Simulation summary

When interstitial H in amorphous In-Zn oxide (In:Zn = 1:2) (156-atom sample no. 2) is calculated with HISS + transition-state theory with r2SCAN prefactors (remark: a learned potential made the glass; the activation energy is too high, to judge by measurements; corrected for the glass's own relaxation), the defect diffusivity at 100 °C in charge state +1, as log10(D in cm²/s) is -20.0, the defect diffusivity at 200 °C in charge state +1, as log10(D in cm²/s) is -15.9, the defect diffusivity at 300 °C in charge state +1, as log10(D in cm²/s) is -13.3 and the defect diffusivity at 400 °C in charge state +1, as log10(D in cm²/s) is -11.5.

When H at an interstitial site in amorphous In-Ga-Zn oxide (In:Ga:Zn = 1:4:1 at. ratio) (174-atom sample no. 3) is calculated with HSE06 + transition-state theory with r2SCAN prefactors (remark: a learned potential made the glass; the activation energy is too high, to judge by measurements), the defect diffusivity at 100 °C in charge state +1, as log10(D in cm²/s) is -19.5, the defect diffusivity at 200 °C in charge state +1, as log10(D in cm²/s) is -15.7, the defect diffusivity at 300 °C in charge state +1, as log10(D in cm²/s) is -13.3 and the defect diffusivity at 400 °C in charge state +1, as log10(D in cm²/s) is -11.6.